First-principles data

According to binary-encounter-Bethe (BEB) theory on Hartree-Fock orbitals with an ωB97M-V threshold, gaseous Te(iPr)2 (name: diisopropyltellurium) (remark: not checked against measurements) has a total electron-impact ionization cross section at 50 eV of 20.9 Å², a total electron-impact ionization cross section at 70 eV of 21.6 Å², a total electron-impact ionization cross section at 100 eV of 20.6 Å², a total electron-impact ionization cross section at 200 eV of 15.8 Å², a total electron-impact ionization cross section at 500 eV of 9.07 Å² and a total electron-impact ionization cross section at 1000 eV of 5.44 Å². According to ωB97M-V//ωB97X-D3(BJ), dissociative electron attachment to gas-phase HfOF yielding HfF⁻ + O (remark: not checked against measurements) has a thermochemical threshold energy at 0 K of 7.06 eV. According to rev-vdW-DF2 on r²SCAN+rVV10 geometries, one CO molecule in amorphous SiBCN network in which 8% of the atoms are hydrogen (simulation cell Si28B24N54C8H10) (bottleneck in one cell, ring of 3 Si + 4 B + 1 C + 6 N, center 1.56 Å from the closest atom of the pristine glass, closest contact d(O–H) = 1.86 Å) (remark: not checked against measurements; the glass is a bond-switching model; for the intact gas, which may also react with the glass) has a barrier to permeation (highest point of the easiest path through the glass, relative to the free gas) of 1.83 eV and a barrier to diffusion (highest point of the easiest path through the glass, relative to the lowest site) of 2.26 eV. According to r²SCAN+rVV10, a surface Al atom (bonded to 6 Ni and 4 Al, and to C of the adsorbate; level with the adsorbate-free surface's top heavy atom) beside reacted ZnMe2 (split into CH3Zn (on Al and Ni) and CH3 (on Al and Ni)) on pristine NiAl (110) facet (1.08 nm⁻² coverage) (remark: other products may be lower) has a shortest bond length Al-Ni of 2.45 Å, a longest bond length Al-Ni of 2.50 Å, a shortest bond length Al-Al of 2.86 Å, a longest bond length Al-Al of 2.91 Å and a bond length Al-C (to the adsorbate) of 2.17 Å. At the DFT-HSE06 level, an O vacancy with added NH near the interface of amorphous SiO2 on amorphous InGaZnO4 (model 2) (2.3 Å into the amorphous InGaZnO4 from interface 1) (remark: one site in one model; the defect moves or rebonds away from this site; an unsure charge correction; a lower structure may be missing; not checked against measurements) shows a binding energy (positive if bound) relative to a free NH radical (Fermi level at the CBM of amorphous InGaZnO4) of 3.62 eV. At the PBEsol on r²SCAN geometries level, [001](110) slip in cubic NiGa (space group Pm-3m) (remark: not checked against measurements) shows a unstable stacking fault energy (relaxed only along the normal) of 745 mJ/m². At the r²SCAN+rVV10 level, a substrate-free HfO2 film with a thickness of 8 cation layers, cut parallel to the (001) plane of the polar Pca21 crystal (polar axis [001], positive face: F⁻ added, negative face: O → F, 1 each per 26 Å²) (remark: not checked against measurements; the k-mesh can miss a band edge) shows an electron affinity (from the bulk band edge, polarization's positive face) of 1.84 eV and an electron affinity (from the bulk band edge, polarization's negative face) of 2.61 eV. According to DFT (LDA), La-doped wurtzite Al0.67Sc0.33N with La on 16.7% of cation sites ((0001) thin film under +1% biaxial strain, one quasirandom Al24Sc16La8N48 supercell) (remark: the same calculation in r2SCAN+rVV10 missed its lab check) has an electromechanical coupling kt² of 19.0 %. At the r²SCAN+rVV10//rev-vdW-DF2 level, HBr adsorbed on Si-terminated C54-TiSi2(111) (remark: the same calculation in rev-vdW-DF2 missed its lab check) shows an adsorption energy (negative if bound) of -0.26 eV. According to DD-PBE0 on r²SCAN+rVV10 geometries, RP-phase Sr3Ti2O7 with 1 Zr_Ti per 2 f.u. (cell and ions fully relaxed at 0 GPa, C2) (remark: not checked against measurements) has a calculated band gap of 3.77 eV. According to r²SCAN with semicore states, an O atom (bonded to 2 In and 2 Zn at 1.93 to 2.24 Å) in amorphous In-Zn oxide (In:Zn = 1:1) (defect-free, quenched sample 4) (remark: such values missed their lab check; a learned potential made the glass) has a quadrupole coupling C_Q of ¹⁷O of -1.75 MHz. According to r²SCAN on r²SCAN+rVV10 geometries, a C atom (bonded to 3 H and O) of intact adsorbed MeOH on bare Mo(110) (coverage 0.89 per nm²) (remark: at best metastable, as a reacted form is lower) has a Bader charge of C (ground state) of 0.39 e, a Bader charge of C (with the core hole, counting its charge) of -0.68 e and an adsorbate's gain of Bader electrons with the core hole (which overstates the charge transfer) of 0.46. At the transition-state theory on r²SCAN+rVV10 level, RuO4 adsorbed on AlN(0001) with 3/4 ML NH2 and 1/4 ML NH3 on the top-layer Al atoms (1.00 nm² supercell, gas pressure 10 Pa) (remark: not checked against measurements; the polar slab has an unscreened field) shows a log10 of the equilibrium fractional coverage by the intact molecule, ignoring reactions (250 °C) of -7.1. At the harmonic transition-state theory on rev-vdW-DF2 level, dissociation of adsorbed SiClI into adsorbed SiCl and an adsorbed I atom on Si-terminated IrSi(011) (axes b < a < c) (remark: this method missed its lab check on barriers; no saddle, as the path falls straight to the products) shows a log10 of the forward rate constant in s⁻¹ (200 °C) of 9.2, a log10 of the forward rate constant in s⁻¹ (300 °C) of 9.8, a log10 of the forward rate constant in s⁻¹ (400 °C) of 10.2 and a log10 of the backward rate constant in s⁻¹ (300 °C, per site at unit coverages) of 10.1. At the harmonic transition-state theory on optB88-vdW//rev-vdW-DF2 level, the reaction O2* → 2 O* on Ru/Si-terminated CsCl-type RuSi(110) precovered with 13.4 O per nm² (0.97 nm² of surface per periodic cell) (remark: the same calculation in rev-vdW-DF2 missed its lab check on clean surfaces' barriers; the surface itself rearranges; the layer rearranges into a higher form than its reference, and a lower one may exist; an adsorbed state may be short-lived; it may split as it lands; the layer has a lower arrangement that the search missed; may include a further rebuilding of the surface; the path may rise further; only an estimate, as no saddle converged) shows a log10 of the forward rate constant in s⁻¹ (200 °C) of 12.0, a log10 of the forward rate constant in s⁻¹ (300 °C) of 12.1 and a log10 of the forward rate constant in s⁻¹ (400 °C) of 12.2. At the a collision-limit estimate on r²SCAN-D4//PBE0-D3(BJ) level, the gas-phase reaction [InCl2(SH)]2 → 2 InCl2(SH) (remark: not checked against measurements) shows a log10 of an upper bound on the high-pressure rate constant in s⁻¹ (200 °C) of 4.4, a log10 of an upper bound on the high-pressure rate constant in s⁻¹ (300 °C) of 7.2 and a log10 of an upper bound on the high-pressure rate constant in s⁻¹ (400 °C) of 9.1. At the r²SCAN ΔSCF on r²SCAN+rVV10 geometries level, a surface W atom (bonded to 10 W, and to C of the adsorbate; 0.1 Å above the adsorbate-free surface's top heavy atom) beside intact adsorbed pyridine on bare W(110) (coverage 0.88 per nm²) (remark: its lab check passed, but had no case like this) shows a core-level W 4f7/2 binding energy (from the Fermi level, calibrated to one measured line) of 31.30 eV, a core-level W 4f7/2 binding-energy shift (relative to the substrate's own line) of -0.09 eV, an initial-state part of the W 4f7/2 shift (relative to the substrate's own line) of 0.05 eV and a final-state (screening) part of the W 4f7/2 shift (relative to the substrate's own line) of -0.14 eV. According to DFT-HSE06, an interstitial Ti atom in 4H-silicon carbide (4H polytype, charge +1, spin 3/2, about C3v symmetry, nucleus: Si with 4 C at 1.86 to 1.97 Å and 1 Ti at 2.47 Å, 2.47 Å from the atom with the most spin, mean of 3 alike) (remark: the isotropic part lacks core polarization) has an isotropic ²⁹Si hyperfine coupling a of 9.39 MHz and an axial ²⁹Si hyperfine coupling b (A∥ = a + 2b) of 0.34 MHz. According to HSE06 ΔSCF on r²SCAN geometries, a Zn atom (neighbours O at 1.92, 1.93, 2.01 and 2.07 Å; nearest metal Ga at 3.07 Å; 2.28 Å from the defect) at interstitial H (charge +1; as a hydroxyl; nearest metals Zn at 2.3 Å, Ga at 2.4 Å, Zn at 2.7 Å, In at 2.8 Å and Ga at 2.9 Å) in amorphous oxide with a metal composition of In:Ga:Zn = 3:1:2 (remark: not checked against measurements; a learned potential made the glass; without the cell's charged background, about 0.2 eV higher per unit of positive charge) has a core-level Zn 2p binding-energy shift (relative to its element's mean in the defect-free film) of 0.49 eV. At the DFT-r2SCAN level, an O atom (bonded to 3 Ga; 4.00 Å from the defect) at interstitial H (charge +1; as a hydroxyl; nearest metals Ga at 2.4 Å, Zn at 2.4 Å, Zn at 2.4 Å, Zn at 2.7 Å and Zn at 2.9 Å) in amorphous gallium zinc oxide with an atomic Ga:Zn ratio of 1:2 (remark: such values missed their lab check; a learned potential made the glass; includes a lasting rearrangement of the glass) shows a quadrupole coupling C_Q of ¹⁷O of 5.62 MHz and a field-gradient asymmetry η of 0.49. According to LDA on r²SCAN+rVV10 geometries, S in place of N at the 180° domain wall on (10-10) in wurtzite AlN (the zigzag inversion boundary IDB*, charge +1, one defect per 93 Å² of wall) (remark: not checked against measurements; uncorrected for its images' field, which can attract the wall) has a size of its energy difference between the two domains of 0.000 eV. According to LDA on rescaled PBEsol geometries, the (2 2 -1) free surface of tungsten disilicide (WSi2) (C11b structure, unreconstructed, vicinal to (110), second lowest-energy edge termination in PBEsol at midway chemical potentials, whose least coordinated atom is Si with 5 neighbours, stoichiometric) (remark: not checked against measurements) has a surface energy of 2.73 J/m2. According to PBEsol + Landauer transport, the hcp Ti(0001) / Al-terminated θ-CuAl2(110) junction (listed from the bottom up, matched at 3:1 surface cells, strained by up to 3%, close-packed rows parallel) (remark: the same calculation in r2SCAN missed its lab check on sharp joins of pure metals; an idealized interface; may not be converged; its magnetic state is unsure) has a specific resistance of 6.60 fΩ m², a mean electron reflection probability (incident from the lower Ti) of 82.7 %, a mean electron reflection probability (incident from the upper CuAl2) of 86.3 % and a Landauer conductance per area of 0.1281 ×10¹⁵ S/m². According to r²SCAN+rVV10, HfO2 (Pca2₁) doped with Si at 6.25% of the cation sublattice (on a (001) polar-phase template at +2% epitaxial strain, in its own energetically favored orientation, one Hf30Si2O64 quasirandom configuration) (remark: not checked against measurements) has a shortest edge of the pseudocubic cell of 4.936 Å, a middle edge of the pseudocubic cell of 5.087 Å and a longest edge of the pseudocubic cell of 5.376 Å.